DFT results

PtCrO₂ (C2/m)
functional: DFT (PBEsol)
⟨d⟩ from the Pt site to its 2 NNs: 2.004 Å